DFT results

Calculations on CdGaAlSTeSe₂ in No. 1 with HSEsol (remark: doubtful: it includes the strain energy of another functional's geometry) yield an energy of mixing from CdGaAlSSe3 and CdGaAlSTe3 in the P1 structure of 7.722 meV/atom.